DFT results

formula  theory  remark  result
amorphous As50Ga17Se33  r²SCAN+rVV10  a learned potential made the glass; this method failed its lab check; its conductivities tend to be low  Allen-Feldman thermal conductivity (600 K) 0.188 W/(m K)
amorphous B61H23N16 (mass density 2.078 g cm⁻³)  r²SCAN+rVV10  a learned potential made the glass; this method failed its lab check; its conductivities tend to be low  Allen-Feldman thermal conductivity (100 K) 0.381 W/(m K); Allen-Feldman thermal conductivity (150 K) 0.629 W/(m K); Allen-Feldman thermal conductivity (200 K) 0.854 W/(m K); Allen-Feldman thermal conductivity (250 K) 1.04 W/(m K); Allen-Feldman thermal conductivity (400 K) 1.42 W/(m K); Allen-Feldman thermal conductivity (500 K) 1.56 W/(m K)